{"formula": "La3Au2Ag3", "sg": "P31m", "case": "substitutional lithium on the gold site, 1 in 6", "xc": "PBEsol", "density of states within about 0.4 eV of the Fermi level [states/eV per atom]": 0.784}
{"formula": "aluminum telluride", "sg": "Cc", "case": "substitutional germanium on the aluminum site (site 2 of 2), 1 in 24", "xc": "HSE06", "calculated widest gap near the Fermi level [eV]": 1.225, "calculated gap between filled and empty levels [eV]": 0.000, "measured": "undoped Al2Te3 (phase not stated): band gap 2.5 eV"}
{"formula": "α-vanadium pentoxide", "sg": "Pmmn", "case": "substitutional magnesium on the vanadium site, 1 in 8", "xc": "TM", "remark": "doubtful: the cell's symmetry or starting geometry may have kept it from a lower structure", "net spin moment of the cell [μB]": 1, "largest spin moment on one atom [μB]": 1.240}
{"formula": "In2BiSbO8", "sg": "Immm", "xc": "PBEsol", "formation energy [eV/atom]": -1.4}